First-principles data

With HSE06 on r²SCAN geometries, we obtain for a Zn atom (bonded to 4 O at 1.93 to 2.09 Å) in amorphous In-Zn-O with In:Zn = 1:2 (sample 3, generated by quenching, no defect introduced) (remark: such values missed their lab check; a learned potential made the glass) an electric quadrupole interaction constant C_Q(⁶⁷Zn) of -13.0 MHz.